Simulation summary

According to r2SCAN+rVV10 on rescaled r2SCAN geometries, Ar trapped at a vacancy of N in TiAlN2 in I41/amd (Ar next to 3 Al and 3 Ti and 10 N, including the vacancy's formation, Ar taken from Ar gas, removed N referred to the pure element) (remark: not checked against measurements) has a solution energy E_sol excluding zero-point energy of 12.39 eV and a zero-point-corrected dissolution energy (zero-point term from r²SCAN) of 12.44 eV.
According to PBEsol on r2SCAN geometries, Cd_C in tantalum hemicarbide in P-3m1, #164 (remark: not checked against measurements) has a heat of solution of cadmium (references: bulk Cd, diamond-phase carbon) of 9.33 eV.
At the PBEsol on rescaled r2SCAN geometries level, the V_Ru–Cl complex in ruthenium(IV) oxide in P4_2/mnm, #136 (Cl next to 1 O, including the vacancy's formation, Cl taken from HCl with release of H2, removed Ru referred to the pure element) (remark: not checked against measurements; run without spin, though r2SCAN would give the crystal moments) shows a solution energy E_sol excluding zero-point energy of 5.75 eV and a zero-point-corrected dissolution energy (zero-point term from r²SCAN) of 5.75 eV.
At the DFT (r2SCAN) level, Pb_i in amorphous Si3N4 (charge 0, mean over cells' lowest sites) (remark: not checked against measurements; a learned potential made the glass; the guest binds to a flaw of the glass in some cells) shows a formation energy in the Pb-rich limit (bulk Pb reference) of 1.49 eV and an E_sol (ref. free Pb atom) of -1.32 eV.
According to RPBE on r2SCAN geometries, Ti_i in niobium diboride in P6/mmm, #191 (remark: not checked against measurements; it pushes an atom of B off its site) has a Ti defect formation energy (reference: elemental bulk Ti) of 9.08 eV.
According to DFT (r2SCAN), Al_i in amorphous Hf2Si2O5N2 (charge +1, Fermi level at mid-gap, mean over cells' lowest sites) (remark: not checked against measurements; a learned potential made the glass; charge or spin leaves the guest in some cells) has a formation energy in the Al-rich limit (bulk Al reference) of -1.20 eV and an E_sol (ref. free Al atom) of -4.79 eV.
At the RPBE on rescaled r2SCAN geometries level, the V_B–N complex in hafnium diboride in P6/mmm, #191 (N next to 2 B, including the vacancy's formation, N taken from N2 gas, removed B referred to the pure element) (remark: not checked against measurements) shows a solution energy E_sol excluding zero-point energy of 3.98 eV and a zero-point-corrected dissolution energy (zero-point term from r²SCAN) of 3.98 eV.
At the optB86b-vdW on r2SCAN geometries level, In_N in tantalum mononitride in P-62m, #189 (rich limits set by the pure elements or spontaneous vacancies, ignoring other compounds) (remark: not checked against measurements; may not be converged with the cell's size) shows a heat of solution of bulk indium at the Ta-rich limit of 9.01 eV and a heat of solution of bulk indium at the N-rich limit of 11.69 eV.
According to rev-vdW-DF2 on r2SCAN+rVV10 geometries, one Kr atom in Al2SiO5 (amorphous) (at one cell's lowest site, centred 2.55 Å from the nearest atom of the undisturbed glass, closest contact Kr to O 2.78 Å) (remark: not checked against measurements; a learned potential made the glass) has an E(host + dissolved gas) − E(host) − E(free gas) of 0.48 eV.
At the PBEsol on rescaled r2SCAN geometries level, the V_Co–H complex in cobalt disilicide in Fm-3m, #225 (H next to 2 Si, including the vacancy's formation, H taken from H2 gas, removed Co referred to the pure element) (remark: not checked against measurements) shows a solution energy E_sol excluding zero-point energy of 2.66 eV and a zero-point-corrected dissolution energy (zero-point term from r²SCAN) of 2.69 eV.
According to optB86b-vdW on r2SCAN geometries, In_B in zirconium diboride in P6/mmm, #191 (rich limits set by the pure elements or spontaneous vacancies, ignoring other compounds) (remark: not checked against measurements; may not be converged with the cell's size) has a heat of solution of bulk indium at the Zr-rich limit of 5.06 eV and a heat of solution of bulk indium at the B-rich limit of 6.64 eV.
According to PBEsol on r2SCAN geometries, Ta on Nb's site in NbC in Fm-3m (remark: not checked against measurements; the ideal crystal is unstable in this method) has a defect formation energy of dissolved Ta, chemical potentials fixed by bulk Ta and bulk Nb of -0.13 eV.
According to PBEsol on r2SCAN geometries, Ca_W in tungsten carbide in P-6m2, #187 (rich limits set by the pure elements or spontaneous vacancies, ignoring other compounds) (remark: not checked against measurements; may not be converged with the cell's size) has a heat of solution of bulk calcium at the W-rich limit of 5.81 eV and a heat of solution of bulk calcium at the C-rich limit of 5.32 eV.
At the RPBE on r2SCAN geometries level, Pt_Si in niobium disilicide in P6_222, #180 (rich limits set by the pure elements or spontaneous vacancies, ignoring other compounds) (remark: not checked against measurements) shows a heat of solution of bulk platinum at the Nb-rich limit of -0.04 eV and a heat of solution of bulk platinum at the Si-rich limit of 0.75 eV.
At the DFT (r2SCAN) level, Ca_V in vanadium aluminum carbide in P6_3/mmc, #194 (remark: not checked against measurements) shows a defect formation energy of dissolved Ca, chemical potentials fixed by bulk Ca and bulk V of 3.58 eV.
According to PBEsol on r2SCAN geometries, Sc_Al in platinum dialuminide in Fm-3m, #225 (remark: not checked against measurements) has a defect formation energy of dissolved Sc, chemical potentials fixed by bulk Sc and bulk Al of -0.03 eV.